Simulation summary

* corundum-type In2S3, (0001) surface, 11.7 Å thin film: HSE06+D3(BJ) electron affinity 5.7 eV
* CSi (P-6m2, No. 187), 2D form, 2-layer slab: PBE0@PBE (remark: doubtful) electron affinity 2.6 eV; vs measured: CSi (4H, P63mc): electron affinity = 3.5 eV (300 K)
* MoSSe (P-3m1), sheet, 1 layer: optB88-vdW (remark: doubtful) electron affinity 4.6 eV
* Mg5O6Zn (C2/m, No. 12), (100) surface, 9.0 Å thin film: PW91 electron affinity 2.5 eV
* GeO4Ti (Cmmm, No. 65), (010) surface, 12.9 Å thin film: DFT-PBE electron affinity 6.6 eV
* GeSi2N4 (P21/m), (010) surface, 4.4 Å film: DFT-PBE electron affinity 5.4 eV
* rock-salt YN (Fm-3m), (110) surface, 10.4 Å film: DFT-PBEsol electron affinity 2.4 eV
* Cd2MgZnCl8, sheet: revPBE+D3 electron affinity 3.7 eV